Computed values

## SnLiMg (space group F-43m), (110) surface, 6.7 Å thick film
GGA-PBEsol results
average nearest-neighbor distance ⟨dNN⟩: 2.713 Å
slab thickness between the outermost nuclei: 6.205 Å
shortest nearest-neighbor distance: 2.589 Å

## CsCl-type ruthenium monosilicide, (110) surface, 6.2 Å thick film
GGA-PBEsol results
average nearest-neighbor distance ⟨dNN⟩: 2.484 Å
slab thickness between the outermost nuclei: 4.157 Å
shortest nearest-neighbor distance: 2.446 Å

## molybdenum diphosphide (space group C2/m), (100) surface, 11.1 Å thick film
GGA-PBEsol results
average nearest-neighbor distance ⟨dNN⟩: 2.394 Å
slab thickness between the outermost nuclei: 9.294 Å
shortest nearest-neighbor distance: 2.237 Å

## TiWGe2Si2 (space group F222), (110) surface, 6.2 Å film
GGA-PBEsol results
average nearest-neighbor distance ⟨dNN⟩: 2.498 Å
slab thickness between the outermost nuclei: 5.707 Å
shortest nearest-neighbor distance: 2.448 Å

## rhombohedral lithium metaniobate (space group R3c), (11-20) surface, 10.3 Å thick film
r2SCAN meta-GGA results
average nearest-neighbor distance ⟨dNN⟩: 1.874 Å
slab thickness between the outermost nuclei: 9.621 Å
shortest nearest-neighbor distance: 1.760 Å

## δ-Ni2Al3 (space group P-3m1), (0001) surface, 4.9 Å thick film
GGA-PBE results
average nearest-neighbor distance ⟨dNN⟩: 2.445 Å
slab thickness between the outermost nuclei: 3.264 Å
shortest nearest-neighbor distance: 2.439 Å

## PdCo3 (space group Imm2), (100) surface, 6.4 Å thick film
GGA-PBEsol results
average nearest-neighbor distance ⟨dNN⟩: 2.386 Å
slab thickness between the outermost nuclei: 5.457 Å
shortest nearest-neighbor distance: 2.327 Å

## Ta2C, (11-20) film, about 8 Å thick, with Zr for the outermost Ta
GGA-PBEsol results
average nearest-neighbor distance ⟨dNN⟩: 2.136 Å
thickness between the outermost atoms: 6.368 Å
distance from a substituted site to the nearest host atom in the film: 2.169 Å

## t-zirconium(IV) oxide, (100) surface, 9.0 Å thick film
GGA-PBE results
average nearest-neighbor distance ⟨dNN⟩: 2.065 Å
slab thickness between the outermost nuclei: 7.391 Å
shortest nearest-neighbor distance: 2.015 Å

## Al3NiRu2 (space group Cmmm), (100) surface, 4.1 Å thick film
GGA-PBEsol results
average nearest-neighbor distance ⟨dNN⟩: 2.514 Å
slab thickness between the outermost nuclei: 2.308 Å
shortest nearest-neighbor distance: 2.478 Å

## MoW2 (space group I4/mmm), (001) surface, 4.7 Å thick film
GGA-PBEsol results
average nearest-neighbor distance ⟨dNN⟩: 2.645 Å
slab thickness between the outermost nuclei: 2.861 Å
shortest nearest-neighbor distance: 2.645 Å

## ordered In0.5Ga0.5N (space group P3m1), (11-20) surface, 8.4 Å thick film
GGA-PBEsol results
average nearest-neighbor distance ⟨dNN⟩: 1.956 Å
slab thickness between the outermost nuclei: 7.058 Å
shortest nearest-neighbor distance: 1.847 Å

## Ni2LaSiGe (space group I4mm), (110) surface, 6.2 Å thick film
GGA-PBEsol results
average nearest-neighbor distance ⟨dNN⟩: 2.413 Å
slab thickness between the outermost nuclei: 4.261 Å
shortest nearest-neighbor distance: 2.190 Å

## Cu3Sn (space group P63/mmc), (0001) surface, 4.3 Å film
GGA-PBE results
average nearest-neighbor distance ⟨dNN⟩: 2.626 Å
slab thickness between the outermost nuclei: 2.515 Å
shortest nearest-neighbor distance: 2.564 Å

## wurtzite aluminium antimonide, (11-20) surface, 8.7 Å thick film
r2SCAN meta-GGA results
average nearest-neighbor distance ⟨dNN⟩: 2.647 Å
slab thickness between the outermost nuclei: 7.022 Å
shortest nearest-neighbor distance: 2.626 Å

## ordered TiSi0.5Ge0.5 (space group C2/m), (100) surface, 11.1 Å thick film
GGA-PBE results
average nearest-neighbor distance ⟨dNN⟩: 2.628 Å
slab thickness between the outermost nuclei: 9.050 Å
shortest nearest-neighbor distance: 2.582 Å

## Cd3ZnSe4 (space group P3m1), (11-20) surface, 6.3 Å film
GGA-PBEsol results
average nearest-neighbor distance ⟨dNN⟩: 2.518 Å
slab thickness between the outermost nuclei: 4.671 Å
shortest nearest-neighbor distance: 2.372 Å

## Pb2GeSiO8 (space group C2/m)
r2SCAN meta-GGA results
average nearest-neighbor distance ⟨dNN⟩: 1.875 Å
lattice constant b: 6.163 Å
cell parameter along the c axis: 4.691 Å
angle between the a and c axes of the conventional cell: 91.28 °
average bond length from Pb to its 6 closest atoms: 2.143 Å

## Rh3W (space group P6_3/mmc), (0001) surface, 6.5 Å thick film
GGA-PBEsol results
average nearest-neighbor distance ⟨dNN⟩: 2.616 Å
slab thickness between the outermost nuclei: 4.283 Å
shortest nearest-neighbor distance: 2.598 Å

## Ti2Zr (space group P-6m2), (11-20) surface, 9.4 Å thick film
r2SCAN meta-GGA results
average nearest-neighbor distance ⟨dNN⟩: 2.777 Å
slab thickness between the outermost nuclei: 7.378 Å
shortest nearest-neighbor distance: 2.685 Å

## hcp cobalt metal, (0001) surface, 15.8 Å thick film
GGA-PBEsol results
average nearest-neighbor distance ⟨dNN⟩: 2.406 Å
slab thickness between the outermost nuclei: 13.80 Å
shortest nearest-neighbor distance: 2.390 Å

## ordered ZrTe1.5Se0.5, two-dimensional crystal
GGA-PBEsol results
average nearest-neighbor distance ⟨dNN⟩: 2.772 Å
thickness between the outermost atoms: 3.671 Å
lattice parameter a: 3.836 Å
lattice constant b: 6.686 Å
average bond length from Se to its 3 closest atoms: 2.658 Å
average bond length from Te to its 3 closest atoms: 2.889 Å

## lanthanum carbide, slab model of the (110) surface, approx. thickness 14 Å, Y instead of the outermost La
GGA-PBE results
average nearest-neighbor distance ⟨dNN⟩: 1.730 Å
thickness between the outermost atoms: 11.06 Å
distance from a substituted site to the nearest host atom in the film: 2.518 Å

## cubic gallium monoarsenide, (110) surface, 10.2 Å thick film
GGA-PBE results
average nearest-neighbor distance ⟨dNN⟩: 2.482 Å
slab thickness between the outermost nuclei: 8.628 Å
shortest nearest-neighbor distance: 2.464 Å